- rhombohedral Al3MnLa [R-3m], Co replacing Mn (CoMn), 1 in 7: AM05 density of states within about 0.4 eV of the Fermi level 0.378 states/eV per atom
- rhombohedral SnGeSeTe(11-20) surface [R3m], 8.4 Å film: HSE06@PBE calculated band gap 1.18 eV
- monoclinic TiZrI4 [Cm], sheet, 1 layer: HSE06+D3 calculated band gap 0.55 eV
- rhombohedral MnZnCa3O6 [R-3c]: GAM (remark: not the ground state) calculated widest gap near the Fermi level 2.105 eV, calculated gap between filled and empty levels 2.105 eV
- MgSc2Zn [P4mm], Ga substituting for Zn, 1 in 8: LDA density of states within about 0.4 eV of the Fermi level 0.980 states/eV per atom
- pyrite-type tin dioxide [Pa-3], Ir replacing Sn (IrSn), 1 in 8: PBEsol+SOC (remark: doubtful: the moment doesn't fit the electron count, so bands are partly filled on this k-mesh) calculated widest gap near the Fermi level 0.315 eV, calculated gap between filled and empty levels 0.020 eV [experiment: undoped SnO2 (P42/mnm): band gap = 3.6 eV (bulk)]
- Ti2Ru [Cmcm], (010) surface, 13.2 Å film: r2SCAN surface energy 2.56 J/m²
- tetragonal Fe4Ti3Zr [P4/mmm], neutral Zr on the Ti site (ZrTi) (site 2 of 3), 32-atom cell: PBEsol (remark: doubtful) density of states within about 0.4 eV of the Fermi level 0.563 states/eV per atom
- cubic RuMgBa2O6 [Fm-3m], Os replacing Ru (OsRu), 1 in 4: r2SCAN+rVV10 (remark: not the ground state) density of states within about 0.4 eV of the Fermi level 0.337 states/eV per atom, spin polarisation near the Fermi level 70.08 %, net spin moment of the cell 7.998 μB, largest spin moment on one atom 1.447 μB
- hexagonal K6AsBi(11-20) surface [P-6m2], 8.9 Å film: r2SCAN ionization potential 2.67 eV
- cubic Zn2ZrSc [Fm-3m], neutral Sc vacancy (VSc), 32-atom cell, from the pure elements: PBEsol formation energy 2.55 eV
- CaMg2Y3 [P4/mmm], Cd substituting for Mg, 1 in 8: r2SCAN substitution energy -0.51 eV